Computed values

Within transition-state theory on rev-vdW-DF2//r²SCAN+rVV10, tricarbonyl(2,3-dimethylbutadiene)ruthenium adsorbed on a full inhibitor layer of acetic acid (bound by AcOH + NH2* → C2H3O2* + NH3; 4.3 per nm²), less one molecule per cell, on amorphous Si3N4 film surface with NH2 and NH site densities of 4.3 and 4.3 nm⁻², respectively (at a gas pressure of 10 Pa, in a 1.16 nm² simulation cell) (remark: not checked against measurements; one patch of a glass that a learned potential made; the slab has a lower form; with estimated vibrations) is found to have a log10 of the equilibrium fractional coverage by the intact molecule, ignoring reactions (250 °C) of -8.8.

the Br⁻ + CClI2⁺ ion-pair channel of gas-phase CClBrI2 under electron impact was studied in r²SCAN-D4//ωB97X-D3(BJ) (remark: not checked against measurements), where its thermochemical threshold energy at 0 K equals 6.29 eV.

Within CCSD(T)//ωB97X-D3(BJ), the gas-phase formation of SiH3SiH2I and SiH3I from SiH2I2 and Si2H6 by silylation (remark: not checked against measurements) is found to have a reaction enthalpy at 298 K of -2.8 kJ/mol.

Se on P's site at the coherent twin boundary on (111) in BP in F-43m (a rotation twin, charge +1) was studied in r²SCAN (VASP) (remark: not checked against measurements; uncertain by about 0.005 eV from the potential step across the fault), where its segregation energy (on the site nearest the fault plane, negative if bound, from the side of the polar fault on which the guest's energy is lower) equals 0.003 eV and its segregation energy (on the lowest site near the fault, negative if bound, from the side of the polar fault on which the guest's energy is lower) equals -0.003 eV.

the aqueous reaction H2O2 + SiH2(GeH3)2 → H2O + SiH2(GeH3)(OGeH3) (undissociated molecules at 1 mol/L in pure water, no explicit solvent) was studied in DLPNO-CCSD(T)/CBS//B3LYP-D4 plus ωB97M-V/SMD solvation (remark: checked against only a few measurements), where its Gibbs energy of reaction at 25 °C equals -424.5 kJ/mol.

the gas-phase reaction SiCl3(O2CH) → SiCl3 + O2CH was studied in a collision-limit estimate on PBE0-D3(BJ) (remark: not checked against measurements), where its log10 of an upper bound on the high-pressure rate constant in s⁻¹ (200 °C) equals -30.6, its log10 of an upper bound on the high-pressure rate constant in s⁻¹ (300 °C) equals -21.9 and its log10 of an upper bound on the high-pressure rate constant in s⁻¹ (400 °C) equals -15.8.

gaseous C2H⁺ (cation of: ethynyl radical) was studied in ωB97M-V//ωB97X-D3(BJ), where its ground-state spin multiplicity equals 3.

Within optB88-vdW//r²SCAN+rVV10, the reaction [C4H9S]* + HfCp(NMe2)3 → NMe2* + [C4H9S]Hf(C5H5)(NMe2)2 (HfCp(NMe2)3 = (cyclopentadienyl)tris(dimethylamido)hafnium) at a full inhibitor layer of butanethiol (bound by BuSH + OH* → C4H9S* + H2O; 3.3 per nm²), less one molecule per cell, on amorphous HfO2 with 6.7 OH/nm² (1.19 nm² supercell) (remark: not checked against measurements; one patch of a glass that a learned potential made; the separated products may be too high) is found to have a reaction energy (from the separated reactants to the separated products) of 1.47 eV.

Within TASK, indium vacancy with incorporated hydrogen near the interface between amorphous Al2O3 and the amorphous In3GaZn2O8 beneath it (depth in a-In3GaZn2O8 = 2.3 Å, relative to interface 1) (remark: one site in one model; one charge is only metastable; the glass itself may hold the carrier; the passivant doesn't stay bonded at the defect; the defect moves or rebonds away from this site; includes a wider rearrangement of the stack; its depth differs with its charge; the same calculation in HSE06 missed its lab check) is found to have a transition level above valence band of amorphous In3GaZn2O8 (+3/+2) of -0.42 eV.

the gas-phase reaction WF6 + SiH(NH2)3 → WHF5 + SiF(NH2)3 (second reactant: a molecular model of a hydride on nitride; surface modeled: silicon nitride) was studied in ωB97X-D3(BJ), where its reaction entropy at 298 K and 1 bar equals 36.5 J/(mol K) and its zero-point contribution to the reaction enthalpy equals -0.6 kJ/mol.

the second transition state in the aqueous oxidation of the Ge-Si bond of Ge(SiH3)2(OH)-SiH3 (a cluster model of SiGe) by peracetic acid (3 further explicit waters, etchant at 1 mol/L, multistep oxidation; at this point: Ge-O forms, Ge-Si breaks and O-O breaks) was studied in ωB97M-V/SMD//B3LYP-D4, where its Ge-Si Wiberg bond order (bond to the leaving group) equals 0.71, its intrinsic atomic orbital charge on the central Ge equals 0.19 e, its intrinsic atomic orbital charge on the leaving Si equals 0.71 e and its Ge-O Wiberg bond order (forming bond) equals 0.14.

Within HSE06 (partly with r²SCAN force constants) + T-matrix and Boltzmann transport, substitutional Pt on the Al site (Pt_Al) in wurtzite aluminum nitride (neutral defect with 3 unpaired electrons, concentration 1 × 10²⁰ cm⁻³, T = 300 K, RTA) (remark: the same calculation in r2SCAN missed its lab check; leaves out scattering by the defect's spin or reorientation) is found to have a phonon frequency (below which 50% of the heat is carried) of 6.7 THz and a phonon mean free path (below which 50% of the heat is carried) of 70 nm.

an isolated Co⁰–Cs⁰ atom pair (energy: CM frame, scattering: classical, potential: repulsive part, state: lowest found) was studied in scalar-relativistic MP2 (remark: not checked against measurements; less sure, as one determinant describes the pair poorly; far from CCSD(T), as second order isn't enough), where its momentum-transfer cross section (at 100 eV) equals 4.21 Å², its momentum-transfer cross section (at 300 eV) equals 2.75 Å², its momentum-transfer cross section (at 1000 eV) equals 1.55 Å² and its momentum-transfer cross section (at 3000 eV) equals 0.816 Å².

Within scalar-relativistic r²SCAN, an isolated Br⁰–Pb⁰ atom pair (different orbitals for different spins, lowest state found) is found to have a net number of unpaired spins (0.8 Å apart) of 1, a net number of unpaired spins (0.9 Å apart) of 1, a net number of unpaired spins (1 Å apart) of 1, a net number of unpaired spins (1.1 Å apart) of 1, a net number of unpaired spins (1.2 Å apart) of 1 and a net number of unpaired spins (1.3 Å apart) of 1.

An O atom (neighbours Ga at 1.88 Å (which has 4 O), Zn at 2.03 Å (4 O), Zn at 2.05 Å (4 O); 3.58 Å from the defect) at an O vacancy (charge +2; the missing O was bonded to 1 In and 2 Ga; nearest metals In at 1.8 Å, Ga at 2.1 Å, Ga at 2.9 Å, Zn at 3.2 Å and Ga at 3.3 Å) in amorphous InGaZnO_x (In/Ga/Zn molar ratio 1/2/1) was studied in LAK with a full core hole on r²SCAN geometries (remark: such values missed their lab check; a learned potential made the glass), where its shift of the onset of the O K-edge absorption (relative to the same atom without the defect) equals 0.03 eV and its shift of the centroid of the O K-edge absorption (relative to the same atom without the defect) equals -0.61 eV.

Within PW6B95-D3(BJ)//ωB97X-D3(BJ), the encounter complex for gas-phase conversion of Pt(CH2CHCH2)2 and Al(CH3)3 into Pt(CH2CHCH2)(CH3) and Al(CH2CHCH2)(CH3)2 by ligand exchange (in the singlet electronic state) (remark: not checked against measurements) is found to have an enthalpy at 298 K relative to the separated reactants of -53.6 kJ/mol.

A surface In atom (bonded to 4 O, and to C of the adsorbate; 1.1 Å below the adsorbate-free surface's top heavy atom) beside intact adsorbed AlMe3 on bare amorphous InGaZnO4 (coverage 0.86 per nm²) was studied in PBEsol ΔSCF on r²SCAN+rVV10 geometries (remark: its lab check passed, but had no case like this; one small patch, and a learned potential made the glass; its calibration, in a metal, may not carry over; at best metastable, as a reacted form is lower), where its core-level In 3d5/2 binding energy (from the vacuum level of the adsorbate-free surface, calibrated to one measured line) equals 450.22 eV.

Within r²SCAN+rVV10, an unsupported 8-cation-layer Hf0.5Zr0.5O2 (110) slab cleaved from the monoclinic P21/c phase (alternating Hf/Zr layers, NH substituted for O at 1 site(s) per 38 Å² cell on each side) (remark: not checked against measurements; sensitive to the arrangement of H) is found to have a mean bond length of NH bound to 3 cations (at the face with the higher vacuum level) of 2.22 Å, a mean Bader charge of NH bound to 3 cations (at the face with the higher vacuum level) of -1.20 e, a mean bond length of O bound to 2 cations (at the face with the higher vacuum level) of 1.98 Å, a mean Bader charge of O bound to 2 cations (at the face with the higher vacuum level) of -1.26 e, a mean bond length of O bound to 3 cations (at the face with the higher vacuum level) of 2.10 Å and a mean Bader charge of O bound to 3 cations (at the face with the higher vacuum level) of -1.32 e.

Within DFT-r2SCAN, interstitial H next to interstitial O in diamond-cubic Ge in Fd-3m (at the measured lattice, charge +1, C2 symmetry, local vibrational mode: the 3rd highest of 5) is found to have a harmonic wavenumber of 645 cm-1, a harmonic wavenumber (64-site cell, one k-point) of 642 cm-1, a harmonic wavenumber (D in place of the defect's H) of 616 cm-1 and a harmonic wavenumber (¹⁸O in place of ¹⁶O at the defect's O) of 613 cm-1.

Within transition-state theory on rev-vdW-DF2//r²SCAN+rVV10, RuO4 adsorbed on a full inhibitor layer of benzotriazole (bound by benzotriazole → C6H4N3* + ½ H2; 5.0 per nm²), less one molecule per cell, on bare TiN(100) (1.78 nm² cell, gas at 10 Pa) (remark: not checked against measurements; it binds more strongly between the inhibitors; the adsorbed precursor is ionized, so this holds only at about one per cell; with estimated vibrations) is found to have a log10 of the equilibrium fractional coverage by the intact molecule, ignoring reactions (250 °C) of -7.2.

gaseous TiCl2(NMe2)2 (name: dichlorobis(dimethylamido)titanium) was studied in ωB97M-V//ωB97X-D3(BJ), where its Ti 3d share of the extra electron's orbital in the relaxed anion equals 85 %, its Cl 3p share of the extra electron's orbital in the relaxed anion equals 7 %, its share of the extra electron's orbital in the relaxed anion that lies outside the free atoms' occupied shells equals 6 % and its root-mean-square radius of the extra electron's orbital in the relaxed anion equals 1.2 Å.

Within PBEsol (partly with r²SCAN force constants) + T-matrix and Boltzmann transport, substitutional Se on the C site (Se_C) in 4H-silicon carbide (4H polytype, C(h) site, q = +2, no phonon-carrier scattering, defect concentration 1×10²⁰ cm⁻³) (remark: the same calculation in r2SCAN missed its lab check on dopants that give free carriers; the defect's scattering is probably a little low) is found to have a lattice thermal conductivity at 300 K (perpendicular to c) of 172 W/(m K) and a lattice thermal conductivity at 300 K (along c) of 154 W/(m K).

Within HSE06 on r²SCAN+rVV10 geometries, Ruddlesden-Popper Sr3Ti2O7 with 1 Al for Ti and 1 Nb for Ti in 2 formula units (lowest arrangement found, stress-free, space group Amm2) (remark: not checked against measurements) is found to have a calculated band gap of 3.43 eV.

Within optB88-vdW//r²SCAN+rVV10, tris(dimethylamino)silane adsorbed on a full inhibitor layer of aniline (bound by aniline → C6H6N* + ½ H2; 1.9 per nm²) on bare Ru(0001) (1.57 nm² cell) (remark: not checked against measurements) is found to have a molecular adsorption energy (negative if bound) of -1.05 eV.